Computed values

[DD-RSH-CAM] cinnabar-type HgO, P-for-O substitution, site fraction 1/12: calculated max. energy gap near E_F = 1.867 eV, calculated energy separation between the highest filled and lowest empty states = 1.867 eV, net spin magnetization integrated over the cell = 1 μ_B, largest atomic spin magnetic moment = 0.305 μ_B [expt.: undoped HgO (Pnma): band gap 2.2 eV]
[HSE12+SOC] triclinic BaAg2GeSSe3 in P1, #1: calculated max. energy gap near E_F = 1.501 eV, calculated energy separation between the highest filled and lowest empty states = 1.501 eV
[r2SCAN] Bi2O2Te in I4/mmm, Be substituting for Bi, 1 in 10: calculated max. energy gap near E_F = 0.248 eV, calculated energy separation between the highest filled and lowest empty states = 0.000 eV
[HSE03] rhombohedral Cr2CoGaO6 in R3, #146: calculated max. energy gap near E_F = 3.064 eV, calculated energy separation between the highest filled and lowest empty states = 3.064 eV, largest atomic spin magnetic moment = 2.883 μ_B
[HSE06] monoclinic Ga4P3As in Pm, #6: calculated max. energy gap near E_F = 2.131 eV, calculated energy separation between the highest filled and lowest empty states = 2.131 eV [expt.: GaP0.75As0.25 (alloy, F-43m): band gap 2.12 eV (300 K, indirect, single-crystal epitaxial film, optical measurement)]
[HSE06] monoclinic Cs2HfF4Cl2 in C2/m, #12, neutral F vacancy, periodic cell with 36 atoms: calculated max. energy gap near E_F = 4.847 eV, calculated energy separation between the highest filled and lowest empty states = 1.624 eV, net spin magnetization integrated over the cell = 1 μ_B
[MN12-SX] trigonal CdZn5SeTe5 in P3m1, #156: calculated max. energy gap near E_F = 1.805 eV, calculated energy separation between the highest filled and lowest empty states = 1.805 eV
[RS-DDH] BaSnNb2O8 in P-1, neutral O vacancy (site 2 of 3), 36-atom cell: calculated max. energy gap near E_F = 3.558 eV, calculated energy separation between the highest filled and lowest empty states = 3.417 eV